Computed values

Ti2VSe6 in C2/m was studied in r²SCAN+rVV10, where its magnetic moment equals 0.2 μB per atom.

Within r2SCAN, MnCr₆Ga₆ in #71 (remark: doubtful) is found to have a magnetic moment of 0.4 μB per atom.